Computed values

* Ga$_2$O$_3$ in the amorphous state, Ga atom (bonded to 4 O; 3.66 Å from the defect) at an O vacancy (charge +2; the missing O was bonded to 3 Ga; nearest metals Ga at 2.2 Å, Ga at 2.5 Å, Ga at 2.5 Å, Ga at 3.0 Å and Ga at 3.6 Å): LAK on r2SCAN geometries (remark: such values missed their lab check; a learned potential made the glass; the sign means little, as η is near 1) quadrupole coupling C_Q of ⁷¹Ga -15.9 MHz
* amorphous mixed oxide of indium, gallium and zinc in the atomic proportions 1:1:2, Ga atom (bonded to 4 O; 3.73 Å from the defect) (the higher in coupling of 2 such) at an O vacancy with one H 4.8 Å away (charge -1; as H on metal; the missing O was bonded to 1 In and 2 Zn; the metals nearest to the vacant site are In at 1.4 Å, Zn at 2.0 Å, Zn at 2.5 Å, Zn at 3.1 Å and Zn at 3.3 Å): HSE06 on r2SCAN geometries (remark: such values missed their lab check; a learned potential made the glass; metals trap two of the electrons, and in HSE06 such forms are almost never as stable as charge +1; the sign means little, as η is near 1) quadrupole coupling C_Q of ⁷¹Ga 12.0 MHz
* a-InGaO (In:Ga = 1:5), Ga atom (bonded to 4 O; 3.85 Å from the defect) at an O vacancy (charge 0; the missing O was bonded to 1 In and 2 Ga; nearest metals Ga at 1.3 Å, Ga at 1.8 Å, In at 2.4 Å, Ga at 3.3 Å and Ga at 3.6 Å): LAK on r2SCAN geometries (remark: such values missed their lab check; a learned potential made the glass) quadrupole coupling C_Q of ⁷¹Ga -16.8 MHz
* a-InGaO (In:Ga = 1:2), Ga atom (with a share of the trapped electrons; neighbours O at 1.84, 1.90 and 1.93 Å; nearest metal Ga at 2.62 Å; 1.62 Å from the defect) at an O vacancy with one H 2.3 Å away (charge -1; as H on metal; the missing O was bonded to 1 In and 3 Ga; the metals nearest to the vacant site are Ga at 1.6 Å, Ga at 1.7 Å, Ga at 2.3 Å, In at 2.7 Å and Ga at 3.3 Å): r²SCAN (remark: such values missed their lab check; a learned potential made the glass; metals trap two of the electrons, and in HSE06 such forms are almost never as stable as charge +1) quadrupole coupling C_Q of ⁷¹Ga -12.6 MHz, field-gradient asymmetry η 0.81
* amorphous Ga-Zn oxide (Ga:Zn = 1:1), Ga atom (bonded to 4 O at 1.81 to 1.87 Å) (the 2nd highest in coupling of 3 such), defect-free, quenched sample 8: LAK on r2SCAN geometries (remark: such values missed their lab check; a learned potential made the glass) quadrupole coupling C_Q of ⁷¹Ga 10.2 MHz
* a-GaZnO (Ga:Zn = 5:1), Ga atom (bonded to 4 O; 3.74 Å from the defect) at interstitial H (charge -1; as H on metal; nearest metals Zn at 1.7 Å, Ga at 1.7 Å, Zn at 2.8 Å, Ga at 3.1 Å and Ga at 3.1 Å): r²SCAN (remark: such values missed their lab check; a learned potential made the glass; usually not the lowest form at this charge) quadrupole coupling C_Q of ⁷¹Ga 9.8 MHz, field-gradient asymmetry η 0.74
* a-InGaO (In:Ga = 1:1), Ga atom (neighbours O at 1.81, 1.82 and 1.87 Å; H at 1.67 Å; nearest metal Ga at 3.01 Å; 1.67 Å from the defect) at interstitial H (charge -1; as H on metal; nearest metals Ga at 1.7 Å, In at 1.8 Å, Ga at 2.7 Å, In at 3.1 Å and Ga at 3.3 Å): LAK on r2SCAN geometries (remark: such values missed their lab check; a learned potential made the glass; usually not the lowest form at this charge; includes a lasting rearrangement of the glass) quadrupole coupling C_Q of ⁷¹Ga 29.6 MHz, field-gradient asymmetry η 0.78
* amorphous In-Ga oxide (In:Ga = 2:1), Ga atom (bonded to 6 O; 3.60 Å from the defect) at an O vacancy (charge 0; the missing O was bonded to 2 In and 1 Ga; nearest metals Ga at 1.5 Å, In at 1.9 Å, In at 2.4 Å, In at 3.2 Å and Ga at 3.3 Å): LAK on r2SCAN geometries (remark: such values missed their lab check; a learned potential made the glass) quadrupole coupling C_Q of ⁷¹Ga 19.8 MHz
* amorphous Ga-Zn oxide (Ga:Zn = 2:1), Ga atom (bonded to 5 O at 1.86 to 1.97 Å), defect-free, quenched sample 6: r2SCAN with semicore states (remark: such values missed their lab check; a learned potential made the glass) quadrupole coupling C_Q of ⁷¹Ga -5.1 MHz
* a-GaZnO (Ga:Zn = 1:2), Ga atom (bonded to 4 O; 3.72 Å from the defect) at an O vacancy (charge 0; the missing O was bonded to 4 Zn; nearest metals Zn at 1.4 Å, Zn at 1.4 Å, Zn at 1.7 Å, Zn at 3.1 Å and Zn at 3.4 Å): r²SCAN (remark: such values missed their lab check; a learned potential made the glass) quadrupole coupling C_Q of ⁷¹Ga 19.1 MHz, field-gradient asymmetry η 0.33
* amorphous mixed oxide of indium, gallium and zinc in the atomic proportions 1:4:1, Ga atom (bonded to 4 O; 3.75 Å from the defect) at interstitial H (charge -1; as a hydroxyl; nearest metals Ga at 2.4 Å, Zn at 2.5 Å, Ga at 2.8 Å, In at 2.8 Å and Zn at 3.0 Å): HSE06 on r2SCAN geometries (remark: such values missed their lab check; a learned potential made the glass; metals trap two of the electrons, and in HSE06 such forms are almost never as stable as charge +1) quadrupole coupling C_Q of ⁷¹Ga 28.6 MHz
* amorphous In-Ga-Zn oxide (In:Ga:Zn = 1:3:6), Ga atom (bonded to 4 O; 2.89 Å from the defect) at an O vacancy holding two H (charge +2; as one H on metal and a hydroxyl; the missing O was bonded to 2 Ga and 1 Zn; nearest metals Ga at 1.8 Å, Ga at 1.9 Å, Zn at 2.6 Å, Zn at 3.2 Å and Ga at 3.4 Å): r²SCAN (remark: such values missed their lab check; a learned potential made the glass) quadrupole coupling C_Q of ⁷¹Ga 20.2 MHz, field-gradient asymmetry η 0.43
* amorphous In-Ga-Zn oxide (In:Ga:Zn = 1:3:2), Ga atom (bonded to 4 O; 3.48 Å from the defect) at interstitial H (charge +1; as a hydroxyl; nearest metals Ga at 2.3 Å, Zn at 2.4 Å, Zn at 2.5 Å, Zn at 2.7 Å and Ga at 2.9 Å): LAK on r2SCAN geometries (remark: such values missed their lab check; a learned potential made the glass; includes a lasting rearrangement of the glass) quadrupole coupling C_Q of ⁷¹Ga 15.5 MHz
* amorphous mixed oxide of indium, gallium and zinc in the atomic proportions 1:2:1, Ga atom (with a share of the trapped electrons; neighbours O at 1.84, 1.91 and 2.02 Å; nearest metal Ga at 2.43 Å; 2.09 Å from the defect) at an O vacancy holding one H (charge -1; as H on metal; the missing O was bonded to 2 Ga and 1 Zn; nearest metals Ga at 1.4 Å, Ga at 2.1 Å, Zn at 2.6 Å, Ga at 2.9 Å and Ga at 3.1 Å): HSE06 on r2SCAN geometries (remark: such values missed their lab check; a learned potential made the glass; it may ionize in a larger cell; metals trap two of the electrons, and in HSE06 such forms are almost never as stable as charge +1; the sign means little, as η is near 1) quadrupole coupling C_Q of ⁷¹Ga -27.2 MHz, field-gradient asymmetry η 0.86
* amorphous mixed oxide of indium, gallium and zinc in the atomic proportions 2:3:1, Ga atom (bonded to 4 O at 1.82 to 1.91 Å), pristine, quenched model 5: r2SCAN with semicore states (remark: such values missed their lab check; a learned potential made the glass; the sign means little, as η is near 1) quadrupole coupling C_Q of ⁷¹Ga 22.9 MHz
* amorphous mixed oxide of indium, gallium and zinc in the atomic proportions 1:1:4, Ga atom (bonded to 4 O; 2.22 Å from the defect) at interstitial H (charge -1; as H on metal; nearest metals Zn at 1.6 Å, Ga at 2.2 Å, Ga at 2.6 Å, Ga at 3.0 Å and Zn at 3.1 Å): r²SCAN (remark: such values missed their lab check; a learned potential made the glass; usually not the lowest form at this charge; includes a lasting rearrangement of the glass) quadrupole coupling C_Q of ⁷¹Ga 30.7 MHz, field-gradient asymmetry η 0.46
* InGaZnO$_4$ in the amorphous state, Ga atom (bonded to 5 O; to 6 O without the defect; 3.64 Å from the defect) at an O vacancy holding one H (charge -1; as H on metal; the missing O was bonded to 1 Ga and 3 Zn; nearest metals Zn at 1.6 Å, Zn at 1.8 Å, Ga at 1.9 Å, Zn at 2.0 Å and In at 3.4 Å): HSE06 on r2SCAN geometries (remark: such values missed their lab check; a learned potential made the glass; metals trap two of the electrons, and in HSE06 such forms are almost never as stable as charge +1) quadrupole coupling C_Q of ⁷¹Ga 15.6 MHz
* amorphous mixed oxide of indium, gallium and zinc in the atomic proportions 3:2:1, Ga atom (bonded to 4 O at 1.82 to 1.85 Å), pristine, quenched model 5: r2SCAN with semicore states (remark: such values missed their lab check; a learned potential made the glass) quadrupole coupling C_Q of ⁷¹Ga -8.1 MHz